DFT results

| Formula | Space group | Case | Method | Remark | Result |
|---|---|---|---|---|---|
| BaAgP3O9 | P212121, no. 19 | native Ba interstitial (Ba_i), under the most favorable growth conditions for the defect | r²SCAN with HSE06 band edges | further charges may be stable | defect formation energy ΔHD,q (q = +2, EF = EV) -0.70 eV |
| C3H3KO3 | P21/c, no. 14 | valence-band holes | r²SCAN+SOC | The holes are so heavy that they may hop rather than move in bands, which the calculation assumes | S at carrier concentration 1e+18 cm⁻³ and T = 600 K 807 μV/K; S at carrier concentration 1e+19 cm⁻³ and T = 600 K 608 μV/K; S at carrier concentration 1e+20 cm⁻³ and T = 600 K 409 μV/K; S at carrier concentration 1e+21 cm⁻³ and T = 600 K 208 μV/K |
| amorphous Ti0.8B0.2O1.63N0.18/SiGe heterojunction | - | - | r²SCAN | a learned potential made the glass; this method failed its lab check | gate dielectric density 2.950 g/cm3; electronic dielectric constant of the gate insulator 4.267 |
| Ni2Pt8Au | C2/m, no. 12 | - | r²SCAN | - | principal component of the electric field gradient at the gold site 2.97 ×10²¹ V/m²; EFG asymmetry parameter η at the Au site 0.64 |
| RuAuAl2 | Cmmm, no. 65 | - | r²SCAN | - | principal component of the electric field gradient at the gold site -21.9 ×10²¹ V/m²; EFG asymmetry parameter η at the Au site 0.90 |
| rhombohedral LaAlO3 | R-3c, no. 167 | Sr incorporated on the La sublattice complexed with Ca incorporated on the La sublattice (Sr_La–Ca_La) | r²SCAN | - | minimum energy found with respect to the nearest pair for charge -2 and defect–defect distance 5.36 Å -0.04 eV; minimum energy found with respect to the nearest pair for charge -2 and defect–defect distance 5.37 Å -0.04 eV |
| In2Ti2O7 | C2/m | Cl on O's site, site 8j at 0.23 0.17 0.21, in the growth that favours it most | r²SCAN with HSE06 band edges | further charges may be stable | defect formation energy E^f for a mid-gap Fermi level 0.54 eV |
| BaCaSi | Pnma | electrons | HSE06+SOC | - | S at carrier concentration 1e+21 cm⁻³ and T = 300 K -33 μV/K |